{"compound": "TaN", "space_group": "P-62m, No. 189", "system": "Pt_i migration", "method": "RPBE on r²SCAN geometries", "remark": "not checked against measurements; may not be converged with the cell's size", "formation energy of the highest transition state for Pt migration, referenced to bulk Pt [eV]": 10.24}
{"compound": "ZrB2", "space_group": "P6/mmm, No. 191", "system": "Si_i migration", "method": "optB86b-vdW on r²SCAN geometries", "remark": "not checked against measurements; may not be converged with the cell's size; a lower path may be missing", "formation energy of the highest transition state for Si migration, referenced to bulk Si [eV]": 11.50}
{"compound": "HfB2", "space_group": "P6/mmm, No. 191", "system": "Pt_i migration", "method": "r²SCAN", "remark": "not checked against measurements; may not be converged with the cell's size", "formation energy of the highest transition state for Pt migration, referenced to bulk Pt [eV]": 12.79}
{"compound": "Ti", "space_group": "P63/mmc, No. 194", "system": "Cr_i migration", "method": "optB86b-vdW on r²SCAN geometries", "remark": "not checked against measurements; a lower path may be missing", "formation energy of the highest transition state for Cr migration, referenced to bulk Cr [eV]": 2.04}